{"formula": "Cs2SrSn4", "sg": "No. 63", "xc": "r2SCAN", "total magnetic moment per atom [Bohr magnetons per atom]": 0.00}